Computed values

In₆AlGa₃P₄As₆ (Pm) was studied in GGA-PBEsol, where its mixing enthalpy with respect to R3m In₃Ga₂P₂As₃ and R3m In₃Al₂P₂As₃ equals -1.791 meV/atom.